Computed values

[r2SCAN+SOC] Ti3Sn (Pm-3m, no. 221), -1.6% biaxial strain in the (001) plane (remark: doubtful: the average over energy may be far from the value at the Fermi level itself, and can even change the other way): average DOS within approximately ±0.2 eV of the Fermi level = 1.211 states/eV per atom
[r2SCAN] TiZr2C2 (Immm, no. 71): average DOS within approximately ±0.2 eV of the Fermi level = 0.498 states/eV per atom